Compound; Space group; Method; Remark; net spin moment [μ_B/atom]
MgHgSeS; P3m1; r2SCAN+rVV10; -; 0.0
ordered Cs0.5K0.5ClO4; R-3m; r2SCAN meta-GGA; -; 0.0
La2SbTe3; P-4m2; r2SCAN+rVV10; -; 0.0
monoclinic Nb6C5; -; r2SCAN meta-GGA; -; 0.0
Li4CoH5; I4/m; r2SCAN meta-GGA; -; 0.0
Na4AlZrSi2O8(PO4); Cc; r2SCAN meta-GGA; -; 0.0
MnCu5; C2/m; r2SCAN meta-GGA; -; 0.7
Sc4C3; I-43d; r2SCANh; -; 0.0
Tb2C2Te; C2/c; r2SCAN meta-GGA; 4f moments left out; 0.0
SrAg2Au; I4/mmm; r2SCAN-L; -; 0.0
Hf8TaTe7Se32; C2/m; vdW-DF-cx; the magnetic order is undecided; 0.0
DyCu2Ge2; I4/mmm; DFT (PBEsol); 4f moments left out; 0.0
CdSiN2; I-42d; r2SCAN+rVV10; -; 0.0
Pb3O4; Pbam; HSE06 hybrid DFT; -; 0.0
ZrTaN; P4/nmm; DFT (PBEsol); -; 0.0
Pd2Tl; Pnma; r2SCAN meta-GGA; -; 0.0
BaHgO2; R-3m; HSE06+D3; -; 0.0
MgHfO3; R-3; r2SCAN meta-GGA; -; 0.0
Ca3Ni8In4; P63mc; r2SCAN+rVV10; -; 0.0
Cu5Au7; P4/mmm; r2SCAN meta-GGA; -; 0.0
K2Fe4O7; P-31m; r2SCAN+U; -; 0.0
V6O11; P-1; r2SCAN+U+rVV10; -; 0.5
Sr4Ta3O10; I4/mmm; r2SCAN+rVV10; -; 0.0
MnAlF5; Cmcm; r2SCAN+U; -; 0.0
CsLaTe2; R-3m; r2SCAN+rVV10; -; 0.0
Sc2IrO6; P321; r2SCAN meta-GGA; -; 0.0
FeCo2; P4/mmm; r2SCAN meta-GGA; -; 2.2
Ba2SrUO6; R-3; r2SCAN meta-GGA; -; 0.0
FePd6In; P4/mmm; r2SCAN meta-GGA; -; 0.6
Nd2CoC; Immm; r2SCAN meta-GGA; 4f moments left out; 0.0
LiNi2F5; Cmcm; r2SCAN meta-GGA; -; 0.0
Sr2BiO4; Pbam; r2SCAN meta-GGA; -; 0.0